| Crystal | Symmetry | Case | Theory | Remark | Threshold energy hν for an absorption coefficient of 1 per micron [eV] |
|---|---|---|---|---|---|
| CsTaB₂O₆ | No. 9 | gap: HSE06, wavelength: 589, thickness: 500 | r2SCAN+rVV10 with independent particles and HSE06's gap, where absorption reaches 1 per μm | - | 5.51 |
| vacancy-ordered double perovskite K₂PdBr₆ | - | gap: HSE06, wavelength: 589, thickness: 500 | r2SCAN+rVV10 with independent particles and HSE06's gap, where absorption reaches 1 per μm | by direct transitions alone, 0.65 eV above the indirect gap | 1.84 |
| Y₂Cu₂SeS₃ | No. 2 | gap: HSE06, wavelength: 589, thickness: 500 | r2SCAN+D4 with independent particles and HSE06's gap, where absorption reaches 1 per μm | - | 2.02 |
| Ba₃Er₄O₉ | No. 146 | gap: HSE06, wavelength: 589, thickness: 500 | PBE with independent particles and HSE06's gap, where absorption reaches 1 per μm | - | 5.27 |
| As₂O₃ | No. 43 | gap: HSE06, wavelength: 589, thickness: 500 | r2SCAN+D4 with independent particles and HSE06's gap, where absorption reaches 1 per μm | by direct transitions alone, 0.28 eV above the indirect gap | 5.34 |
| Tl₃BSe₃ | No. 11 | gap: HSE06, wavelength: 589, thickness: 500 | r2SCAN with independent particles and HSE06's gap, where absorption reaches 1 per μm | by direct transitions alone, 0.60 eV above the indirect gap | 2.10 |
| rhombohedral CsGeCl₃ | - | gap: G0W0, wavelength: 589, thickness: 500 | r2SCAN+rVV10 with independent particles and G0W0's gap, where absorption reaches 1 per μm | - | 3.39 |
| NaLiSi₃O₇ | No. 20 | gap: HSE06, wavelength: 589, thickness: 500 | r2SCAN with independent particles and HSE06's gap, where absorption reaches 1 per μm | by direct transitions alone, 0.82 eV above the indirect gap | 7.11 |
| LiLuBr₂Cl₂ | No. 13 | gap: HSE06, wavelength: 589, thickness: 500 | r2SCAN+rVV10 with independent particles and HSE06's gap, where absorption reaches 1 per μm | by direct transitions alone, 0.21 eV above the indirect gap | 5.36 |
| KCuMn2O6 | C2/m | gap: HSE06, wavelength: 589, thickness: 500 | r2SCAN+U with independent particles and HSE06's gap, where absorption reaches 1 per μm | by direct transitions alone, 0.15 eV above the indirect gap | 3.04 |
| MnFeO₂ | No. 12 | gap: HSE06, wavelength: 589, thickness: 500 | r2SCAN+U with independent particles and HSE06's gap, where absorption reaches 1 per μm | by direct transitions alone, 1.40 eV above the indirect gap | 3.51 |
| CsSbSe₂ | No. 14 | gap: HSE06, wavelength: 589, thickness: 500 | r2SCAN+rVV10 with independent particles and HSE06's gap, where absorption reaches 1 per μm | by direct transitions alone, 0.30 eV above the indirect gap | 2.23 |
| NaMg₂PBr₂ | No. 164 | gap: G0W0, wavelength: 589, thickness: 500 | r2SCAN+rVV10 with independent particles and G0W0's gap, where absorption reaches 1 per μm | by direct transitions alone, 0.11 eV above the indirect gap | 4.15 |
| Cs₂NaMoF₆ | No. 225 | gap: HSE06, wavelength: 589, thickness: 500 | r2SCAN with independent particles and HSE06's gap, where absorption reaches 1 per μm | by direct transitions alone, 0.10 eV above the indirect gap | 4.62 |
| Cs₂InAlH₆ | No. 12 | gap: HSE06, wavelength: 589, thickness: 500 | r2SCAN with independent particles and HSE06's gap, where absorption reaches 1 per μm | - | 1.48 |
| CsCdBr3 | Imma | gap: HSE06, wavelength: 589, thickness: 500 | r2SCAN+rVV10 with independent particles and HSE06's gap, where absorption reaches 1 per μm | 0.43 eV above the gap | 2.39 |
| Cs2LiAlSb2 | Ibam | gap: HSE06, wavelength: 589, thickness: 500 | r2SCAN+rVV10 with independent particles and HSE06's gap, where absorption reaches 1 per μm | by direct transitions alone, 0.38 eV above the indirect gap | 1.98 |
| Eu₂H₃S₃Cl | No. 6 | gap: HSE06, wavelength: 589, thickness: 500 | r2SCAN+rVV10 with independent particles and HSE06's gap, where absorption reaches 1 per μm | - | 2.53 |
| Ba3SiO5 | I4/mcm | gap: G0W0, wavelength: 589, thickness: 500 | r2SCAN with independent particles and G0W0's gap, where absorption reaches 1 per μm | 0.53 eV above the gap | 6.26 |